- YMgSn2 [I-42m], 119Sn Mössbauer spectrum: DFT (r2SCAN) mean isomer shift δ with respect to CaSnO3 or SnO2 2.05 mm/s
- Al2MnTe4 [I-4]: hybrid DFT (HSE06) calculated energy band gap 2.5 eV
- dicesium disulfide [Immm]: r2SCAN+rVV10 occupation n_5p per Cs atom 6.0, band center ε_5p − E_VBM of occupied Cs states -8.62 eV, occupation n_3p per S atom 4.9, band center ε_3p − E_VBM of occupied S states -2.19 eV
- C12H15NO [P21]: r2SCAN+rVV10 N NQCC (absolute value) 3.94 MHz, frequency of the uppermost N NQR line 3.01 MHz
- La6As3P2O [C2/m]: r2SCAN+rVV10 mean atomic volume 27 Å³/atom
- digallium triselenide [I4_1md]: r2SCAN+rVV10 electron density-of-states effective mass 1.2 mₑ, electron effective density of states (Nc) at 300 K 3.3e+19 cm⁻³, CB1–CB2 separation 0.13 eV, mh 0.85 mₑ, hole DOS effective mass 1.7 mₑ, Nv at 300 K 5.6e+19 cm⁻³
- Nd3Ir [Pnma]: DFT (r2SCAN) theoretical density 8.68 g cm⁻³
- CrMnAgCl6 [P-31c]: r2SCAN+U EFG Vzz (Cr) 0.018 ×10²¹ V/m², asymmetry parameter of the electric field gradient at Cr 0.00, Cr NQCC (absolute value) 0.065 MHz, frequency of the uppermost Cr NQR line 0.033 MHz, EFG Vzz (Cl) -11.4 ×10²¹ V/m², asymmetry parameter of the electric field gradient at Cl 0.86
- RhNiMg2Ge2 [Ibam]: DFT (r2SCAN) Ge NQCC (absolute value) 19.5 MHz, frequency of the uppermost Ge NQR line 3.24 MHz
- AuTe2F [Cm]: r2SCAN+rVV10 ε2 at 0.5 eV excluding the intraband (Drude) term 0.04, ε2 at 0.75 eV excluding the intraband (Drude) term 1.7, ε2 at 1 eV excluding the intraband (Drude) term 10, ε2 at 1.25 eV excluding the intraband (Drude) term 17, ε2 at 1.5 eV excluding the intraband (Drude) term 14, ε2 at 2 eV excluding the intraband (Drude) term 14
- InAg2PdSr [Imm2]: DFT (r2SCAN) minimum Pd–Ag interatomic distance 2.69 Å, minimum Pd–In interatomic distance 2.72 Å, minimum Sr–Pd interatomic distance 3.29 Å
- U3ZnNa4N8 [R-3m]: DFT (r2SCAN) occupation n_2p per N atom 3.9, band center ε_2p − E_VBM of occupied N states -2.06 eV